Simulation summary

Q: What does r²SCAN give for an O atom (bonded to 2 In and 1 Ga; 2.82 Å from the defect) at interstitial H (charge -1; as a hydroxyl; nearest metals Ga at 2.4 Å, In at 2.5 Å, In at 2.6 Å, Ga at 2.6 Å and Ga at 2.8 Å) in a-InGaO (In:Ga = 1:1) (remark: not checked against measurements; a learned potential made the glass; it may ionize in a larger cell; metals trap two of the electrons, and in HSE06 such forms are almost never as stable as charge +1; includes a lasting rearrangement of the glass; without the cell's charged background, about 0.2 eV higher per unit of positive charge; with the core hole its sign may differ)?
A: The initial-state O 1s binding-energy shift (relative to its element's mean in the defect-free film) is -0.36 eV and the initial-state O 1s binding-energy shift (relative to the same atom without the defect) is -0.18 eV.

Task: estimate the r²SCAN result for an O atom (bonded to 1 In and 3 Zn; 2.80 Å from the defect) at an O vacancy holding one H (charge -1; as H on metal; the missing O was bonded to 3 In and 1 Zn; nearest metals In at 1.7 Å, Zn at 1.7 Å, In at 2.1 Å, In at 2.5 Å and Ga at 3.6 Å) in amorphous InGaZnO4 (remark: not checked against measurements; a learned potential made the glass; it may ionize in a larger cell; metals trap two of the electrons, and in HSE06 such forms are almost never as stable as charge +1; without the cell's charged background, about 0.2 eV higher per unit of positive charge; with the core hole its sign may differ).
Answer: initial-state O 1s binding-energy shift (relative to its element's mean in the defect-free film) -0.34 eV and initial-state O 1s binding-energy shift (relative to the same atom without the defect) -0.23 eV